First-principles data

Formula & Symmetry & System & Functional & Remark & Theoretical energy gap [eV] & experiment \\
\hline
SnB2O3H2 & P31m, no. 157 & - & rVV10 & - & 2.66 & - \\
Ga2AlNP2 & Imm2, no. 44 & -3% equibiaxial strain in (001) & DFT (r2SCAN) & - & 0.42 & - \\
V2WTa2 & R-3m, no. 166 & at the lattice parameters of V2WMo2 & hybrid DFT (HSE06) & - & 0.00 & - \\
ordered BaCdZn0.5Hg0.5Au2 & C222, no. 21 & - & hybrid DFT (HSE06) & - & 0.00 & - \\
CoS & P4/nmm & - & HISS & - & 0.00 & - \\
NaIn2BiI6 & R3, no. 146 & - & HISS & - & 2.79 & - \\
Cd4SbAsBr2 & I-4 & on the lattice of Cd4SbAsI2 & v2-sregTM & - & 0.69 & - \\
ordered Ge0.25Si0.75O2 & P-4, no. 81 & - & DFT-PBEsol & - & 5.16 & - \\
LaScTa2O8 & C2, no. 5 & -3% equibiaxial strain in (100) & DFT (r2SCAN) & - & 4.20 & - \\
Y2CuAl3 & P3m1, no. 156 & - & hybrid DFT (HSE06) & - & 0.00 & - \\
Hg2AlGa3Se4 & Cm & - & DD-RSH-CAM & doubtful: the cells may differ in a second way, such as a distortion that only some of them made, so their differences needn't come from the stated change & 1.90 & - \\
cubic hafnium(IV) nitride & - & -3% uniaxial deformation along [110] & TASK & - & 1.65 & unstrained Hf3N4 (cubic Th3P4 type, I-43d): band gap = 1.8 eV (nearly direct; spectroscopy combined with theory, soft X-ray spectroscopy) \\